{"formula": "hexagonal GaN", "case": "Ga vacancy complexed with substitutional S on the N site, charge -1, spin 1/2, about C1 symmetry, nucleus: Ga with 4 N at 1.94 to 1.95 Å, 4.73 Å from the atom with the most spin", "xc": "hybrid DFT (HSE06)", "C_Q(⁶⁹Ga) [MHz]": -2.07, "EFG asymmetry parameter η": 0.66, "∫(ρ↑ − ρ↓) dV over the atom's Voronoi cell [electrons]": 0.003, "N_p↑ − N_p↓ in the atom's PAW sphere [electrons]": 0.003, "d-projected spin magnetization within the atom's PAW sphere [electrons]": 0.001}